A Ga atom (bonded to 5 O; to 4 O without the defect; 2.53 Å from the defect) (the lower in coupling of 2 such) at interstitial H (charge -1; as a hydroxyl; nearest metals Ga at 2.5 Å, Ga at 2.5 Å, Ga at 2.8 Å, Ga at 2.9 Å and In at 3.0 Å) in amorphous-phase InGaZnO4 was studied in LAK on r2SCAN geometries (remark: such values missed their lab check; a learned potential made the glass; metals trap two of the electrons, and in HSE06 such forms are almost never as stable as charge +1; includes a lasting rearrangement of the glass), where its ⁷¹Ga quadrupolar coupling constant C_Q equals 11.5 MHz.